Formula & System & Theory & Remark & Result \\
\hline
a-Si$_3$N$_4$ with 4.3 F/nm² and 4.3 NH/nm² & tetrakis(ethylmethylamido)hafnium adsorbed, cell footprint 1.16 nm² & transition-state theory on HSE06-D3(BJ)//r²SCAN+rVV10 & not checked against measurements; crowded by its periodic images; one patch of a glass that a learned potential made; the slab has a lower form & Arrhenius E$_{des}$ for intact molecular desorption at 250 °C 1.30 eV; log10 of the rate coefficient for molecular desorption in s⁻¹ at 150 °C 6.0; log10 of the rate coefficient for molecular desorption in s⁻¹ at 250 °C 9.0; log10 of the rate coefficient for molecular desorption in s⁻¹ at 350 °C 11.0; log10 of the rate coefficient for molecular desorption in s⁻¹ at 450 °C 12.4 \\
bare W(110) surface & WF6 adsorbed on a full inhibitor layer of bis(dimethylamino)dimethylsilane (bound by SiMe2(NMe2)2 → SiC4H12N* + C2H6N*; 1.3 per nm²), cell footprint 1.48 nm² & transition-state theory on r²SCAN+rVV10 & not checked against measurements; the inhibitors move aside, over an unknown barrier; with estimated vibrations & Arrhenius E$_{des}$ for intact molecular desorption at 400 °C 1.17 eV; lg(A/s⁻¹) for desorption of the undissociated molecule, T = 400 °C 17.7; log10 of the rate coefficient for molecular desorption in s⁻¹ at 250 °C 6.4; log10 of the rate coefficient for molecular desorption in s⁻¹ at 400 °C 9.0; log10 of the rate coefficient for molecular desorption in s⁻¹ at 550 °C 10.5 \\
a-Al$_2$O$_3$ (7.2 OH/nm²) & MoO2Cl2 adsorbed on a full inhibitor layer of butylsilane (bound by SiH3(nBu) + H* → SiC4H11* + H2; 2.7 per nm²), less one molecule per cell,, cell footprint 1.11 nm² & transition-state theory on HSE06-D3(BJ)//r²SCAN+rVV10 & not checked against measurements; one patch of a glass that a learned potential made; the slab has a lower form; with estimated vibrations & Arrhenius E$_{des}$ for intact molecular desorption at 400 °C 0.92 eV; log10 of the rate coefficient for molecular desorption in s⁻¹ at 250 °C 9.4; log10 of the rate coefficient for molecular desorption in s⁻¹ at 400 °C 11.4; log10 of the rate coefficient for molecular desorption in s⁻¹ at 550 °C 12.6 \\
a-HfO$_2$ (6.7 OH/nm²) & HfCl4 adsorbed on a full inhibitor layer of 1,2,4-triazole (bound by triazole + OH* → C2H2N3* + H2O; 4.2 per nm²), cell footprint 1.19 nm² & transition-state theory on r²SCAN+rVV10 & not checked against measurements; one patch of a glass that a learned potential made; with estimated vibrations & Arrhenius E$_{des}$ for intact molecular desorption at 250 °C 1.38 eV; lg(A/s⁻¹) for desorption of the undissociated molecule, T = 250 °C 18.2; log10 of the rate coefficient for molecular desorption in s⁻¹ at 150 °C 1.7; log10 of the rate coefficient for molecular desorption in s⁻¹ at 250 °C 4.9; log10 of the rate coefficient for molecular desorption in s⁻¹ at 350 °C 7.0 \\
(2×1)-reconstructed Si(100) with each dimer capped by one NH$_2$ and one H (NH$_2$ groups all on the same side of the row) & RuO4 adsorbed, cell footprint 1.18 nm² & transition-state theory on r²SCAN+rVV10 & not checked against measurements; a lower, reacted state exists; an electron probably moves on adsorption & Arrhenius E$_{des}$ for intact molecular desorption at 250 °C 0.60 eV; lg(A/s⁻¹) for desorption of the undissociated molecule, T = 250 °C 14.7; log10 of the rate coefficient for molecular desorption in s⁻¹ at 150 °C 7.4; log10 of the rate coefficient for molecular desorption in s⁻¹ at 250 °C 8.8; log10 of the rate coefficient for molecular desorption in s⁻¹ at 350 °C 9.7; log10 of the rate coefficient for molecular desorption in s⁻¹ at 450 °C 10.4 \\
bare Mo(110) surface & MoO2Cl2 adsorbed on a full inhibitor layer of benzoic acid (bound by PhCOOH → C7H5O2* + ½ H2; 2.0 per nm²), less one molecule per cell,, cell footprint 1.54 nm² & transition-state theory on rev-vdW-DF2//r²SCAN+rVV10 & not checked against measurements; with estimated vibrations & Arrhenius E$_{des}$ for intact molecular desorption at 400 °C 4.97 eV; log10 of the rate coefficient for molecular desorption in s⁻¹ at 250 °C -29.8; log10 of the rate coefficient for molecular desorption in s⁻¹ at 400 °C -19.1; log10 of the rate coefficient for molecular desorption in s⁻¹ at 550 °C -12.3 \\
a-SiO$_2$ (4.1 OH/nm²) & dicarbonyl(cyclopentadienyl)cobalt adsorbed on a full inhibitor layer of acetic acid (bound by AcOH + OH* → C2H3O2* + H2O; 3.4 per nm²), less one molecule per cell,, cell footprint 1.45 nm² & transition-state theory on rev-vdW-DF2//r²SCAN+rVV10 & not checked against measurements; one patch of a glass that a learned potential made; the slab has a lower form; with estimated vibrations & Arrhenius E$_{des}$ for intact molecular desorption at 250 °C 0.50 eV; log10 of the rate coefficient for molecular desorption in s⁻¹ at 150 °C 11.2; log10 of the rate coefficient for molecular desorption in s⁻¹ at 250 °C 12.4 \\
amorphous MoO$_3$, OH coverage 4.1 nm⁻² (native MoOx model) & (2,4-dimethylpentadienyl)(ethylcyclopentadienyl)ruthenium adsorbed, cell footprint 1.46 nm² & transition-state theory on optB88-vdW//r²SCAN+rVV10 & not checked against measurements; an electron probably moves on adsorption; its electronic state is in doubt; one patch of a glass that a learned potential made; the adsorbed molecule is an ion & Arrhenius E$_{des}$ for intact molecular desorption at 250 °C 1.65 eV; log10 of the rate coefficient for molecular desorption in s⁻¹ at 150 °C -2.2; log10 of the rate coefficient for molecular desorption in s⁻¹ at 250 °C 1.6; log10 of the rate coefficient for molecular desorption in s⁻¹ at 350 °C 4.1; log10 of the rate coefficient for molecular desorption in s⁻¹ at 450 °C 6.0 \\
disordered RuO$_2$ layer on Ru(0001), with 3.8 OH per nm² (a model of ruthenium's native oxide) & tricarbonyl(1,3-cyclohexadiene)ruthenium adsorbed, cell footprint 1.57 nm² & transition-state theory on optB88-vdW//r²SCAN+rVV10 & not checked against measurements; a lower, reacted state exists; its electronic state is in doubt; one patch of a glass that a learned potential made & Arrhenius E$_{des}$ for intact molecular desorption at 250 °C 0.95 eV; log10 of the rate coefficient for molecular desorption in s⁻¹ at 150 °C 6.5; log10 of the rate coefficient for molecular desorption in s⁻¹ at 250 °C 8.7; log10 of the rate coefficient for molecular desorption in s⁻¹ at 350 °C 10.1; log10 of the rate coefficient for molecular desorption in s⁻¹ at 450 °C 11.2 \\
pristine TiN(100) & MoO2Cl2 adsorbed on a full inhibitor layer of pyrrole (bound by pyrrole → C4H4N* + ½ H2; 3.9 per nm²), less one molecule per cell,, cell footprint 1.78 nm² & transition-state theory on optB88-vdW//r²SCAN+rVV10 & not checked against measurements; with estimated vibrations & Arrhenius E$_{des}$ for intact molecular desorption at 400 °C 3.25 eV; log10 of the rate coefficient for molecular desorption in s⁻¹ at 250 °C -12.2; log10 of the rate coefficient for molecular desorption in s⁻¹ at 400 °C -5.2; log10 of the rate coefficient for molecular desorption in s⁻¹ at 550 °C -0.8 \\
hydroxylated m-ZrO$_2$(-111) with 4.5 bridging OH/nm² & H2O adsorbed on a full inhibitor layer of ethanol (bound by EtOH + OH* → C2H5O* + H2O; 4.5 per nm²), cell footprint 1.33 nm² & transition-state theory on r²SCAN+rVV10 & this method missed its lab check on layers' densities and losses & Arrhenius E$_{des}$ for intact molecular desorption at 250 °C 1.20 eV; lg(A/s⁻¹) for desorption of the undissociated molecule, T = 250 °C 16.9; log10 of the rate coefficient for molecular desorption in s⁻¹ at 150 °C 2.6; log10 of the rate coefficient for molecular desorption in s⁻¹ at 250 °C 5.3; log10 of the rate coefficient for molecular desorption in s⁻¹ at 350 °C 7.2; log10 of the rate coefficient for molecular desorption in s⁻¹ at 450 °C 8.5 \\
bare Ru(0001) surface & tricarbonyl(trimethylenemethane)ruthenium adsorbed on a full inhibitor layer of 1-hexene (bound by BuCHCH2 → C6H11* + ½ H2; 4.4 per nm²), less one molecule per cell,, cell footprint 1.57 nm² & transition-state theory on rev-vdW-DF2//r²SCAN+rVV10 & not checked against measurements; it binds more strongly between the inhibitors; rates may be too high at low temperature; with estimated vibrations & Arrhenius E$_{des}$ for intact molecular desorption at 250 °C 0.63 eV; log10 of the rate coefficient for molecular desorption in s⁻¹ at 150 °C 10.0; log10 of the rate coefficient for molecular desorption in s⁻¹ at 250 °C 11.5; log10 of the rate coefficient for molecular desorption in s⁻¹ at 350 °C 12.4 \\
bare Ir(111) surface & HfCl4 adsorbed on a full inhibitor layer of aniline (bound by aniline → aniline*; 1.3 per nm²), less one molecule per cell,, cell footprint 1.59 nm² & transition-state theory on r²SCAN+rVV10 & not checked against measurements; a better pose may have been missed; with estimated vibrations & Arrhenius E$_{des}$ for intact molecular desorption at 250 °C 2.41 eV; lg(A/s⁻¹) for desorption of the undissociated molecule, T = 250 °C 17.3; log10 of the rate coefficient for molecular desorption in s⁻¹ at 150 °C -11.4; log10 of the rate coefficient for molecular desorption in s⁻¹ at 250 °C -5.9; log10 of the rate coefficient for molecular desorption in s⁻¹ at 350 °C -2.2 \\
bare Cu(111) & hydridodimethylaluminium adsorbed on a full inhibitor layer of aniline (bound by aniline → C6H6N* + ½ H2; 5.4 per nm²), 1.48 nm² cell & transition-state theory on optB88-vdW//r²SCAN+rVV10 & not checked against measurements; with estimated vibrations & Arrhenius E$_{des}$ for intact molecular desorption at 250 °C 0.36 eV; log10 of the rate coefficient for molecular desorption in s⁻¹ at 150 °C 11.5; log10 of the rate coefficient for molecular desorption in s⁻¹ at 250 °C 12.4; log10 of the rate coefficient for molecular desorption in s⁻¹ at 350 °C 12.9 \\
bare W-terminated (0001) WC & MoO2Cl2 adsorbed on a full inhibitor layer of (dimethylamino)trimethylsilane (bound by SiMe3(NMe2) → SiC4H12N* + CH3*; 1.1 per nm²), cell footprint 0.88 nm² & transition-state theory on optB88-vdW//r²SCAN+rVV10 & not checked against measurements; with estimated vibrations & Arrhenius E$_{des}$ for intact molecular desorption at 400 °C 3.53 eV; log10 of the rate coefficient for molecular desorption in s⁻¹ at 250 °C -15.6; log10 of the rate coefficient for molecular desorption in s⁻¹ at 400 °C -8.0; log10 of the rate coefficient for molecular desorption in s⁻¹ at 550 °C -3.2 \\
bare Rh(111) surface & MoOCl4 adsorbed, cell footprint 0.99 nm² & transition-state theory on r²SCAN+rVV10 & a lower, reacted state exists; r2SCAN+rVV10's magnetism here may be an artefact & Arrhenius E$_{des}$ for intact molecular desorption at 250 °C 3.97 eV; lg(A/s⁻¹) for desorption of the undissociated molecule, T = 250 °C 17.1; log10 of the rate coefficient for molecular desorption in s⁻¹ at 150 °C -30.2; log10 of the rate coefficient for molecular desorption in s⁻¹ at 250 °C -21.1; log10 of the rate coefficient for molecular desorption in s⁻¹ at 350 °C -15.0; log10 of the rate coefficient for molecular desorption in s⁻¹ at 450 °C -10.6 \\
H-capped germanium (100)-(2×1) surface, one H on each atom of the dimers & MoF6 adsorbed, cell footprint 1.28 nm² & transition-state theory on rev-vdW-DF2//r²SCAN+rVV10 & not checked against measurements; an electron probably moves on adsorption & Arrhenius E$_{des}$ for intact molecular desorption at 250 °C 0.55 eV; log10 of the rate coefficient for molecular desorption in s⁻¹ at 150 °C 8.1; log10 of the rate coefficient for molecular desorption in s⁻¹ at 250 °C 9.4; log10 of the rate coefficient for molecular desorption in s⁻¹ at 350 °C 10.2; log10 of the rate coefficient for molecular desorption in s⁻¹ at 450 °C 10.8 \\
amorphous WO$_3$ with 4.1 OH/nm² (model of the native oxide on W) & MoCl5 adsorbed on a full inhibitor layer of acetic acid (bound by AcOH + OH* → C2H3O2* + H2O; 3.4 per nm²), less one molecule per cell,, cell footprint 1.46 nm² & transition-state theory on r²SCAN+rVV10 & not checked against measurements; one patch of a glass that a learned potential made; with estimated vibrations & Arrhenius E$_{des}$ for intact molecular desorption at 400 °C 1.03 eV; lg(A/s⁻¹) for desorption of the undissociated molecule, T = 400 °C 17.6; log10 of the rate coefficient for molecular desorption in s⁻¹ at 250 °C 7.6; log10 of the rate coefficient for molecular desorption in s⁻¹ at 400 °C 9.8; log10 of the rate coefficient for molecular desorption in s⁻¹ at 550 °C 11.2 \\
a-Si$_2$N$_2$O surface with 1.7 NH$_2$ nm⁻², 3.4 OH nm⁻² and 3.4 NH nm⁻² & tetrakis(dimethylamido)hafnium adsorbed on a full inhibitor layer of (dimethylamino)trimethylsilane (bound by SiMe3(NMe2) + H* → SiC3H9* + C2H7N; 2.5 per nm²), less one molecule per cell,, cell footprint 1.18 nm² & transition-state theory on rev-vdW-DF2//r²SCAN+rVV10 & not checked against measurements; one patch of a glass that a learned potential made; the slab has a lower form; with estimated vibrations & Arrhenius E$_{des}$ for intact molecular desorption at 250 °C 0.64 eV; log10 of the rate coefficient for molecular desorption in s⁻¹ at 150 °C 11.5; log10 of the rate coefficient for molecular desorption in s⁻¹ at 250 °C 13.0 \\